Simulation summary

## Ir₂AlB in #63
PET-OMat-S (machine-learned potential) results
Hill shear modulus: 104.5 GPa
VRH-averaged elastic modulus E: 275.2 GPa
ν (Hill average): 0.317
polycrystalline longitudinal sound velocity: 5.252 km s⁻¹
shear sound speed (polycrystalline): 2.717 km s⁻¹
θ_D from elastic constants: 391.4 K

## Rb₈AgAuBr₆ in #71
PET-OMAD-S (machine-learned potential) results
Hill shear modulus: 6.78 GPa
VRH-averaged elastic modulus E: 17.23 GPa
ν (Hill average): 0.270
polycrystalline longitudinal sound velocity: 2.401 km s⁻¹
shear sound speed (polycrystalline): 1.348 km s⁻¹
θ_D from elastic constants: 129.7 K

## Y₃FeIn₅ in #189
MACE-MPA-0 (machine-learned potential) results
remark: not the ground state
Hill shear modulus: 31.73 GPa
VRH-averaged elastic modulus E: 81.34 GPa
single-crystal elastic constant C11: 98.71 GPa
single-crystal elastic constant C12: 38.60 GPa
single-crystal elastic constant C13: 52.54 GPa
single-crystal elastic constant C33: 75.79 GPa

## ZrPt₂SSe₅ in #8
PET-OMAD-S+D3(BJ) (machine-learned potential) results
remark: doubtful: it relaxed to a cell whose proportions differ from the given one's by over 8%
Hill shear modulus: 26.83 GPa
VRH-averaged elastic modulus E: 69.08 GPa
ν (Hill average): 0.288

## CaCd₂AsSb in #156
PET-OMat-S (machine-learned potential) results
Hill shear modulus: 22.09 GPa
VRH-averaged elastic modulus E: 56.64 GPa
single-crystal elastic constant C11: 83.46 GPa
single-crystal elastic constant C12: 33.87 GPa
single-crystal elastic constant C13: 23.67 GPa
single-crystal elastic constant C33: 65.43 GPa

## MgCd₂F₆ in #162, lattice fixed to that of MgZn₂F₆
GGA-PBEsol results
Hill shear modulus: 22.28 GPa
VRH-averaged elastic modulus E: 64.12 GPa
single-crystal elastic constant C11: 204.8 GPa
single-crystal elastic constant C12: 174.2 GPa
single-crystal elastic constant C13: 168.0 GPa

## Hg₂MgZnSe₄ in #39
PET-MAD-S 1.6 (machine-learned potential) results
Hill shear modulus: 17.74 GPa
VRH-averaged elastic modulus E: 47.55 GPa
max. Γ phonon freq. (computed cell): 291.2 cm⁻¹
ΔE relative to the I4̄ configuration: -2.015 meV atom⁻¹
ν (Hill average): 0.341
polycrystalline longitudinal sound velocity: 3.435 km s⁻¹

## Ta4RhIn in I422
MACE-MPA-0 (machine-learned potential) results
remark: doubtful: the cell is unstable against strain in DFT
Hill shear modulus: 20.53 GPa
VRH-averaged elastic modulus E: 59.62 GPa
single-crystal elastic constant C11: 251.5 GPa
single-crystal elastic constant C12: 203.8 GPa
single-crystal elastic constant C13: 159.1 GPa
single-crystal elastic constant C33: 328.6 GPa